Simulation summary

MgCr3S6O24 (space group R3, rhombohedral)
functional: r²SCAN+U
spin splitting between the valence band edges: 0.55 eV
CBM offset between the two spin channels: 2.96 eV

BaMnF5 (space group P212121)
functional: r²SCAN+U
spin splitting between the valence band edges: 2.38 eV
CBM offset between the two spin channels: 1.92 eV

ZrNpCaO6 (space group P-31c, trigonal)
functional: r²SCAN+U
spin splitting between the valence band edges: 0.28 eV
CBM offset between the two spin channels: 0.11 eV

TiMnKCl6 (space group C2/c, monoclinic)
functional: r²SCAN+U+rVV10
spin splitting between the valence band edges: 1.90 eV
CBM offset between the two spin channels: 0.67 eV

VPaSr2S6 (space group P2_1/c, monoclinic)
functional: r2SCAN
spin splitting between the valence band edges: 0.87 eV
CBM offset between the two spin channels: 0.78 eV

NpIn2CsI6 (space group R3, rhombohedral)
functional: r²SCAN+U
spin splitting between the valence band edges: 0.07 eV
CBM offset between the two spin channels: 0.70 eV

Eu5(BO3)3F (space group Pnma)
functional: r2SCAN
spin splitting between the valence band edges: 4.47 eV
CBM offset between the two spin channels: 0.31 eV

apatite-type Mn3Ba5O12F
functional: r²SCAN+U
spin splitting between the valence band edges: 0.03 eV
CBM offset between the two spin channels: 0.06 eV

K2LiNp3S8 (space group P1)
functional: r²SCAN+rVV10
spin splitting between the valence band edges: 0.76 eV
CBM offset between the two spin channels: 1.08 eV

ZrKCl14 (space group P1, triclinic)
functional: r²SCAN+rVV10
spin splitting between the valence band edges: 0.02 eV
CBM offset between the two spin channels: 2.24 eV

Pu3NiTl2O12 (space group P-1, triclinic)
functional: r²SCAN+U
spin splitting between the valence band edges: 0.31 eV
CBM offset between the two spin channels: 0.33 eV

C8H20Cl4CuN2O4 (space group P2_1/c, monoclinic)
functional: r²SCAN+rVV10
spin splitting between the valence band edges: 0.45 eV
CBM offset between the two spin channels: 2.51 eV